| formula | symmetry | case | functional | remark | result |
|---|---|---|---|---|---|
| interstitial H in amorphous In-Ga-Zn oxide (In:Ga:Zn = 4:1:1) | - | 174-atom sample no. 6, Fermi level at the conduction band minimum, against ½H2 | DFT-HSE06 | a learned potential made the glass; not checked against measurements; includes a lasting rearrangement of the glass | minimum E_form over sites (q = -1, hydroxyl next to 2 trapped electrons) -0.61 eV |
| wurtzite beryllia | - | Y_Be | DFT-HSE06 | the host's gap may be too narrow; the carriers may be the host's own; this method missed its lab check | (1+/0) thermodynamic transition level above the valence band edge 7.66 eV; (1+/0) thermodynamic transition level below the conduction band edge 1.91 eV |
| diamond cubic silicon | Fd-3m | V_Si-Cl_i, M_tot = 0 μ_B at q = +1, M_tot = 1 μ_B at q = 0 | DD-r2SCAN | may be a broken-symmetry spin state | (1+/0) thermodynamic transition level above the valence band edge 0.66 eV; (1+/0) thermodynamic transition level below the conduction band edge 0.49 eV |
| monoclinic HfO2 | P21/c | interstitial Ir, net spin 1 μB at charge +4 and 0 μB at charge +3 | HISS | an unsure charge correction; the host also self-traps holes; such values missed their lab check | vertical optical emission energy, defect to valence band, charge +3 before capture 0.28 eV; E_opt (vertical), hole photoionization to the valence band from charge +4 2.15 eV |
| Al substituting for Si at the coincidence interface of C54 TiSi2(001) with Si-terminated 3C-SiC(111) | - | one solute atom per 0.59 nm², matched at 3:7 surface cells, rotated by 10.7°, SiC strained by 1.6% and 1%, with a the shortest axis and c the longest | DFT-r2SCAN | not checked against measurements; an idealized interface, with no sites tried inside the SiC | free surface segregation energy, bulk TiSi2 substitutional site → TiSi2 fracture surface (negative when surface-bound) -0.53 eV |
| H at an interstitial site in amorphous In-Ga-Zn oxide (In:Ga:Zn = 3:2:1 at. ratio) | - | averaged over sites | DD-PBE0 | a learned potential made the glass; not checked against measurements; some of its traps are shallow in r2SCAN, and may ionise in a larger cell | (1+/1-) thermodynamic transition level below the conduction band edge -0.43 eV; E_c − E(+1/-1), both charge states taken after any downhill hop -0.43 eV |
| aqueous conversion of [Si(C2H3O2)(OH)3] (tetrahedral, singlet, ligand bound by 1 carboxyl O) to [Si(C2H3O2)(OH)3(H2O)] (trigonal bipyramidal, singlet, ligand bound by 1 carboxyl O) | - | balanced by liquid water; ligand, in any protonation state: acetate | ωB97M-V/SMD//B3LYP-D4 with no outer waters | not checked against measurements | ΔG° at 25 °C 37.5 kJ mol⁻¹ |
| extra F atom at an interstitial site in an amorphous HfO2 stack between TiN(001) electrodes, O-enriched by 5.2 per nm² | - | z = 8.8 Å from the electrode's outer plane, interface 1, within a-HfO2, 8.6×10¹³ cm⁻² | LAK | one site in one model | defect charge q for the Fermi level at that of the electrode -1 e; defect-induced gain in Bader electrons of the electrode -0.32; fluorine Bader charge -0.78 e |
| an O vacancy with added H and F near the interface of amorphous Al2O3 on amorphous InGaZnO4 | - | 1.2 Å into the amorphous Al2O3 from interface 1 | DFT-HSE06 | one site in one model; shallow levels aren't counted; includes a wider rearrangement of the stack | equilibrium charge state over the entire bandgap of amorphous InGaZnO4 2 e |
| clean C54-TiSi2(001) | - | inhibitor layer of pyridine (bound by pyridine → C5H4N* + H*), in-plane cell area 1.57 nm² | r2SCAN+rVV10 | this method missed its lab check on layers' densities and losses; the slab has a lower form | saturation coverage, until sites run out or further molecules gain over 1.0 eV less than the first 3.8 molecules per nm² |
| formation of Mo(SiH2Cl)Cl3 from MoCl4 and SiH2 via gas-phase insertion | - | - | ωB97X-D3(BJ) | - | distance in the product between the formerly bonded Mo and Cl atoms 3.64 angstrom; Mayer's bond order for the ruptured molybdenum-chlorine bond in the reaction product 0.05; length of the new molybdenum–silicon bond in the reaction product 2.45 angstrom; Mayer bond order of the new Mo-Si bond in the product 1.02; length of the new silicon–chlorine bond in the reaction product 2.06 angstrom; Mayer bond order of the new Si-Cl bond in the product 1.11 |
| individual Sn atom on free-standing graphene with a pore-6 defect (six atoms of one ring removed), its 6 edge atoms each decorated with a single F | - | - | r2SCAN+rVV10 | not checked against measurements; a trap on the path costs more to leave; the highest hop lies on one face, not in the crossing | trans-sheet penetration energy barrier measured from the as-landed position 0.54 eV |
| gaseous BCl(OiPr) | - | name: chloro(isopropoxo)boron | binary-encounter-Bethe (BEB) theory on Hartree-Fock orbitals with an ωB97M-V threshold | not checked against measurements | σ_max (total electron-impact ionization) 13.7 Å²; electron energy at the peak of the ionisation cross section 78 eV |
| gas-phase dissociative ionization e⁻ + GaF3(OMe2) → GaF3 + Me2O⁺ + 2 e⁻ | - | - | PBE0-D3(BJ)//ωB97X-D3(BJ) | not checked against measurements | thermochemical threshold at 0 K 10.82 eV |
| gaseous V(NH2)3 | - | name: triamidovanadium | PBE0-D3(BJ)//ωB97X-D3(BJ) | the singlet is spin-contaminated, so the true gap is probably about twice this | singlet energy relative to the triplet (without ZPE) 0.42 eV |
| AlAs | F-43m | slip by 1/6[11-2] on (111), in the glide set, with 2×10²⁰ free holes per cm³ | LDA on r2SCAN geometries | not checked against measurements | γ_us (normal relaxation only) 1238 mJ/m²; GSFE at full slip (normal relaxation only) 18.0 mJ/m² |